Simulation summary

crystal & space group & case & method & remark & formation energy [eV] \\
\hline
trigonal Mg2Sb2Zn & P3m1, no. 156 & neutral antisite magnesium on the zinc sublattice (Mg_Zn), 45-atom cell, from the pure elements & PBEsol & - & -0.70 \\
tetragonal Fe2GaSi & P4/mmm, no. 123 & neutral nitrogen in an interstitial position (N_i), 32-atom cell, from the pure elements & r2SCAN & - & 0.67 \\
AuCu2 & P63/mmc & neutral Cu vacancy (6-fold site), 36-atom cell, Cu-rich & HSE06 & doubtful: it includes the strain energy of another functional's geometry & 0.27 \\
tetragonal HfPd5Zn & P4/mmm, no. 123 & neutral vacancy on the palladium sublattice (V_Pd) (12-fold site), 28-atom cell, from the pure elements & PBEsol & - & 1.88 \\
trigonal Cd5HgSe3Te3 & P3m1, no. 156 & neutral vacancy on the tellurium sublattice (V_Te) (site 3 of 3), 36-atom cell, from the pure elements & r2SCAN & doubtful: two programs disagree under PBEsol & 2.81 \\
trigonal ordered Sn0.5Si1.5GeC & P3m1, no. 156 & neutral vacancy on the carbon sublattice (V_C) (site 1 of 4), 48-atom cell, from the pure elements & MACE-MPA-0 (machine-learned potential) & - & -0.15 \\
tetragonal Ag3Pd12V & P4/mmm, no. 123 & neutral vacancy on the palladium sublattice (v_Pd) (site 2 of 5), 32-atom cell, from the pure elements & MS-PBEl & doubtful: it includes the strain energy of another functional's geometry & 1.16 \\
cubic CuNi4Sc & F-43m, no. 216 & neutral vacancy on the copper sublattice (V_Cu), 24-atom cell, from the pure elements & LDA & doubtful: it includes the strain energy of another functional's geometry & 1.89 \\
monoclinic BiInOSc4 & P2_1/m, no. 11 & neutral vacancy on the scandium sublattice (V_Sc) (site 2 of 3), 28-atom cell, from the pure elements & PBEsol & doubtful: it relaxed to a cell whose proportions differ from the given one's by over 8% & 1.18 \\
rhombohedral Hf4O & R-3, no. 148 & neutral hydrogen in an interstitial position (H_i), 30-atom cell, O-rich & TM & doubtful: it includes the strain energy of another functional's geometry & -0.44 \\
monoclinic AlGa4InSb6 & Pm, no. 6 & neutral vacancy on the gallium sublattice (V_Ga) (site 3 of 4), 24-atom cell, from the pure elements & r2SCAN & doubtful & 2.41 \\
PtPd3Ni4Si8 & Pm & neutral Si vacancy (site 5 of 6), 32-atom cell, from the pure elements & r2SCAN+SOC & doubtful: it includes the strain energy of another functional's geometry & 1.13 \\
Nb2Pt3S8Se2 & P-3m1 & neutral S-on-Nb antisite, 45-atom cell, from the pure elements & HSE06+D3(BJ) & doubtful: it includes the strain energy of another functional's geometry & 3.43 \\
monoclinic Al3As6BGa2 & Pm, no. 6 & neutral vacancy on the gallium sublattice (V_Ga) (site 1 of 2), 24-atom cell, from the pure elements & LDA & doubtful: it includes the strain energy of another functional's geometry & 2.47 \\
Nb2Ru3Al & P4/mmm & neutral Ru vacancy (8-fold site), 24-atom cell, from the pure elements & PET-OMAD-S (machine-learned potential) & - & 1.75 \\
trigonal Hf2SSe5Ti & P3m1, no. 156 & neutral vacancy on the sulfur sublattice (V_S), 36-atom cell, from the pure elements & r2SCAN+D3(BJ) & - & 4.72 \\
trigonal MnTe6Ti2 & P-3m1, no. 164 & neutral antisite titanium on the manganese sublattice (Ti_Mn), 36-atom cell, from the pure elements & r2SCAN+rVV10 & doubtful: it includes the strain energy of another functional's geometry & -1.16 \\
monoclinic ordered Mg0.25Zn0.75Se0.25Te0.75 & Cm, no. 8 & neutral magnesium self-interstitial (Mg_i), 32-atom cell, from the pure elements & PET-OMat-S+D3(BJ) (machine-learned potential) & - & 0.35 \\
monoclinic SSe2Te3Zn6 & Pm, no. 6 & neutral vacancy on the zinc sublattice (V_Zn) (site 3 of 6), 24-atom cell, from the pure elements & LDA & doubtful: it includes the strain energy of another functional's geometry & 2.41 \\
MnTaTe2 & - & neutral antisite tellurium on the manganese sublattice (Te_Mn) in a sheet, 32-atom cell, from the pure elements & HSE06 & doubtful: it includes the strain energy of another functional's geometry & 2.01 \\
TaIr3Al2 & P4/mmm & neutral Ir vacancy (13-fold site), 24-atom cell, from the pure elements & optB86b-vdW & doubtful: it includes the strain energy of another functional's geometry & 2.84 \\
hexagonal TeO3 (tellurium(VI) oxide) & P6_322, no. 182 & neutral hydrogen in an interstitial position (H_i), 48-atom cell, O-rich & revTPSS & doubtful: it includes the strain energy of another functional's geometry & -0.83 \\
rhombohedral Ag2I6Tc & R-3, no. 148 & neutral lithium in an interstitial position (Li_i), 36-atom cell, from the pure elements & rVV10 & - & -1.84 \\
Zr5Sb3 & P63/mcm & neutral Sb-on-Zr antisite (5-fold site), 48-atom cell, Sb-rich & r2SCAN & - & -1.83 \\
tetragonal GaLa2NY & P4/mmm, no. 123 & neutral antisite gallium on the lanthanum sublattice (Ga_La), 30-atom cell, from the pure elements & HSE06 & doubtful: it includes the strain energy of another functional's geometry & 2.36 \\
monoclinic ordered Mg0.2Cd0.2Zn0.6O & Cm, no. 8 & neutral vacancy on the oxygen sublattice (V_O) (site 4 of 5), 30-atom cell, from the pure elements & HSE06 & doubtful: it includes the strain energy of another functional's geometry & 3.44 \\
monoclinic BRh2Zn & P2_1/m, no. 11 & neutral antisite rhodium on the zinc sublattice (Rh_Zn), 32-atom cell, from the pure elements & PBEsol & - & 1.35 \\
Ti4CuSe8 & I-4m2 & neutral N interstitial, 26-atom cell, from the pure elements & r2SCAN & - & 0.86 \\
trigonal ordered Hf0.2Ti0.8Te2 & P-3m1, no. 164 & neutral vacancy on the tellurium sublattice (V_Te) (site 5 of 5), 45-atom cell, from the pure elements & HSE06+D3(BJ) & doubtful: it includes the strain energy of another functional's geometry & 3.02 \\
monoclinic Ca3Cu3Zn8 & C2/m, no. 12 & neutral vacancy on the zinc sublattice (V_Zn) (5-fold site), 28-atom cell, from the pure elements & PBEsol & - & 1.07 \\
monoclinic ordered Sn0.25Ge0.75Te & Pm, no. 6 & neutral hydrogen in an interstitial position (H_i), 32-atom cell, from the pure elements & rVV10 & - & 1.01 \\
monoclinic Ca4Mg & Cc, no. 9 & neutral vacancy on the magnesium sublattice (V_Mg), 30-atom cell, Ca-rich & PBEsol & - & 0.58 \\